Calculated properties

- Ce2 Cl2 Ge1 (#164), at 6 GPa: HSE06+D3(BJ) net moment 0.40 μB/atom
- intermetallic Ta$_6$WMo (#47): EAM (force field) volume 17.3 Å³/atom